Computed values

Task: estimate the r²SCAN, from the Fermi surface result for LiTi$_{3}$Pd$_{2}$O [Fd$\bar{3}$m].
Answer: mean plasma frequency 1.82 eV

Task: estimate the r²SCAN, from the Fermi surface result for KSr$_{3}$Hf$_{2}$Nb$_{2}$O$_{12}$ [P$\bar{4}$m2].
Answer: mean plasma frequency 2.52 eV